FeRuPtGa [F-43m, cubic] by r²SCAN => electrons per atom (filled shells, Fe 3d) 6.4, band centre from the Fermi level (filled shells, Fe 3d) -4.08 eV, electrons per atom (filled shells, Ru 4d) 7.5, band centre from the Fermi level (filled shells, Ru 4d) -2.85 eV, electrons per atom (filled shells, Pt 5d) 9.0, band centre from the Fermi level (filled shells, Pt 5d) -4.61 eV
C16H14N4O6 [C2/c, monoclinic] by r2SCAN+rVV10 => electrons per atom (filled shells, C 2p) 2.4, band centre from the valence band top (filled shells, C 2p) -6.19 eV, electrons per atom (filled shells, H 1s) 0.6, band centre from the valence band top (filled shells, H 1s) -7.73 eV, electrons per atom (filled shells, O 2p) 4.7, band centre from the valence band top (filled shells, O 2p) -4.18 eV
Mg3Au2Ga [P4/mmm] by r²SCAN => unscreened plasma energy of free electrons 8.31 eV, least unscreened plasma energy over polarisations 8.00 eV, lowest plasmon 10.26 eV, plasmonic quality −ε1/ε2 at 633 nm 3.2, sunlight absorbed by an opaque piece 12 %, daylight through a 10 nm film 26 %
Ba2InGaO5 [Cmc2_1, orthorhombic] by r²SCAN => distance to the next valence band 0.00 eV
ZnInGa [F-43m, cubic] by r²SCAN => volume 20.7 Å³ per atom
ordered Sr0.5Ca0.5Ni [Amm2, orthorhombic] by r²SCAN => reflectance (450 nm) 50 %, reflectance (550 nm) 47 %, reflectance (633 nm) 49 %, reflectance (650 nm) 49 %
SrCu2AgSb2 [P-3m1, trigonal] by r²SCAN => energy of formation -0.35 eV per atom
Ti2MnCo3 [P-3m1] by r²SCAN => log moment slope with log volume 1.15, hydrostatic bulk modulus 165 GPa
Ca3CoAl4O10 [Pca2_1, orthorhombic] by r2SCAN+U => net moment 0.17 μB per atom
MnCu4Zn7 [P-1, triclinic] by r²SCAN => plasma frequency 4.39 eV, rms Fermi velocity 6.09 ×10⁵ m/s, resistivity times mean free path 16.8 ×10⁻¹⁶ Ω m², lowest plasma frequency 3.88 eV, highest plasma frequency 4.79 eV, resistivity times mean free path along best axis 14.9 ×10⁻¹⁶ Ω m²
AgAuAl [P-6m2] by r²SCAN => wavelength (dip in reflectance) 720 nm, reflectance (dip in reflectance) 63 %
CsInS2 [C2/c, monoclinic] by r2SCAN+rVV10 => electron density of states mass 0.32 m_e, effective density of conduction states at 300 K 4.4e+18 per cm³, distance to the next conduction band 0.45 eV, hole mass 1.8 m_e, hole density of states mass 8.4 m_e, effective density of valence states at 300 K 6.1e+20 per cm³
SrIrN [P4_2/mmc, tetragonal] by r²SCAN => permittivity at 633 nm (ε1) -3.0, permittivity at 633 nm (ε2) 4.2
ordered ZnSe0.2S0.8 [I-4m2, tetragonal] by r²SCAN => elastic constant (C11) 131 GPa, elastic constant (C12) 34.4 GPa, elastic constant (C13) 61.6 GPa, elastic constant (C33) 103 GPa, elastic constant (C44) 47.8 GPa, elastic constant (C66) 21.1 GPa
AgSO4 [P-1, triclinic] by r²SCAN => mean Bader charge (Ag) 1.15 e, mean Bader charge (S) 4.05 e, mean Bader charge (O) -1.30 e
Ca2MgPd5Ga2 [P4/mbm, tetragonal] by r²SCAN => theoretical band gap 0.00 eV